When Ca2CdN2 (I4/mmm) is calculated with DFT-PBEsol, the volume is 16.9 Å³/atom.